{"formula": "intermetallic Y2Fe2In", "sg": "P2/m, monoclinic", "xc": "DFT-r2SCAN", "bulk modulus B [GPa]": 84}
{"formula": "GaGeSe", "sg": "R-3m, rhombohedral", "xc": "DFT (LDA)", "bulk modulus B [GPa]": 40}
{"formula": "TiNbSe", "sg": "P4/nmm", "xc": "rVV10", "bulk modulus B [GPa]": 67}
{"formula": "intermetallic LaCoZn", "sg": "P-62m, hexagonal", "xc": "DFT-PBEsol", "bulk modulus B [GPa]": 83}